Calculations on the band of the bend of OH bonded to Si (the 2nd highest in wavenumber of 3 such; one mode per cell) at the reacting site after the step O-H* + SiMe2(NMe2)2 → O-SiMe2(NMe2)* + HNMe2 on low-cristobalite SiO₂(101) (single-silanol coverage: 4.9 nm⁻²) (1.6 nm² supercell) with DFT (PBEsol) (remark: not checked against measurements; the product may have lower forms) yield an IR band intensity per simulation cell (electric field along the surface normal) of 19 km/mol.
Calculations on the band of the symmetric Si-Cl stretch of Cl bonded to Si (mixed with the motion of the slab's own bonds; Si-Si stretch of Si bonded to three Cl and Si; one mode per cell) at the reacting site after the step Si-H* + SiCl4 → Si-SiCl3* + HCl on Si(100)-(2×1), with one H on each dimer atom (1.2 nm² cell) with rev-vdW-DF2 (remark: not checked against measurements; the product may have lower forms; less sure, as it couples to atoms that were held) yield an IR band intensity per simulation cell (electric field along the surface normal) of 8.8 km/mol.